Simulation summary

Calculations on the product complex of the gas-phase ligand exchange Pt(acac)2 + Al(CH3)3 → Pt(acac)(CH3) + Al(acac)(CH3)2 (singlet; acac: acetylacetonate) with r2SCAN-D4//ωB97X-D3(BJ) (remark: not checked against measurements) yield an enthalpy at 298 K relative to the separated reactants of -298.4 kJ/mol. Calculations on the reactant complex (RC) for the ligand-exchange reaction NiCl₂ + Si₂H₆ → NiHCl + SiH₃SiH₂Cl in the gas phase (triplet multiplicity) with r2SCAN-D4//ωB97X-D3(BJ) (remark: not checked against measurements) yield an enthalpy at 298 K relative to the separated reactants of -40.7 kJ/mol.